Calculated properties

At the HSE06 level, a carbon-for-indium substitution in ordered In$_{0.25}$Al$_{0.75}$P (P-43m, No. 215) (an ordered alloy) shows a minimum C–P interatomic distance in charge state +1 of 1.98 Å, a C off-site displacement, q = +1 of 0.04 Å, a minimum C–P interatomic distance in charge state 0 of 1.90 Å, a C off-site displacement, q = 0 of 0.46 Å, a minimum C–P interatomic distance in charge state -1 of 1.84 Å and a C off-site displacement, q = -1 of 0.88 Å.